Calculations on tetragonal Ag1 K2 P1 S4 (space group No. 82) (gap: HSE06, wavelength: 1064, thickness: 500) with r2SCAN with independent particles and HSE06's gap, at 1064 nm yield a refractive index at 1064 nm, if that lies below the direct gap of 2.10 and a birefringence at 1064 nm, if that lies below the direct gap of 0.107.